Simulation summary

DFT (r2SCAN) gives AgRuF4 (P21/c) a formation energy per atom of -1.64 eV atom⁻¹.
r2SCAN+rVV10 gives K2PtZn (P-3m1, no. 164) a formation energy per atom of -0.11 eV atom⁻¹.
DFT (r2SCAN) gives Pd5Tl (P-62m, no. 189) a formation energy per atom of -0.15 eV atom⁻¹.
r2SCAN+rVV10 gives KMn3AsSe2 (Immm) a formation energy per atom of -0.88 eV atom⁻¹.
DFT-PBE gives Ti5P3 (P63/mcm, no. 193) a formation energy per atom of -1.14 eV atom⁻¹.
When CrF4 (phase not stated) is measured, the formation enthalpy is -298 kcal/mol (298 K). r2SCAN+U predicts that chromium(IV) fluoride (C2, no. 5) has a formation energy per atom of -2.51 eV atom⁻¹.
r2SCAN+rVV10 predicts that RbTlSbF5 (Cm, no. 8) has a formation energy per atom of -2.56 eV atom⁻¹.
r2SCAN+rVV10 predicts that ClOF (Cc) has a formation energy per atom of -0.36 eV atom⁻¹.
DFT (r2SCAN) predicts that CeRuPb (P4/nmm) has a formation energy per atom of -0.50 eV atom⁻¹.
DFT (r2SCAN) predicts that Ca3Sn5 (P-62m, no. 189) has a formation energy per atom of -0.54 eV atom⁻¹.
DFT (r2SCAN) predicts that YPtSi3 (Cmmm, no. 65) has a formation energy per atom of -0.80 eV atom⁻¹.
r2SCAN+rVV10 predicts that actinium oxychloride (P4/nmm, no. 129) has a formation energy per atom of -3.59 eV atom⁻¹.
r2SCANh predicts that defect chalcopyrite mercury gallium sulfide has a formation energy per atom of -0.71 eV atom⁻¹.
DFT-PBE gives Ti3B2N2 (R-3m) a formation energy per atom of -1.41 eV atom⁻¹.
DFT (r2SCAN) gives ThTcB4 (Cmmm, no. 65) a formation energy per atom of -0.64 eV atom⁻¹.
DFT (r2SCAN) gives LuMnB2 (Pnma, no. 62) a formation energy per atom of -0.54 eV atom⁻¹.
DFT (r2SCAN) gives CaNiGeH (P4/nmm, no. 129) a formation energy per atom of -0.57 eV atom⁻¹.
DFT (r2SCAN) gives V2Ni3Si (R-3m, no. 166) a formation energy per atom of -0.43 eV atom⁻¹.
LAK predicts that Na4BaP2 (R-3m, no. 166) has a formation energy per atom of -0.66 eV atom⁻¹.
DFT (r2SCAN) gives SrMn2SbAs (I4mm, no. 107) a formation energy per atom of -0.78 eV atom⁻¹.
DFT (r2SCAN) gives SrHgSiS4 (I-4, no. 82) a formation energy per atom of -1.14 eV atom⁻¹.
DFT-PBE gives Cu2CdI4 (I-42m, no. 121) a formation energy per atom of -0.34 eV atom⁻¹.
r2SCAN+rVV10 gives CsAuS3 (C2/c, no. 15) a formation energy per atom of -0.58 eV atom⁻¹.
Experimentally, LiSn (ζ) has a formation enthalpy of -70.2 kJ/mol. DFT (r2SCAN) gives LiSn (Pm-3m, no. 221) a formation energy per atom of -0.30 eV atom⁻¹.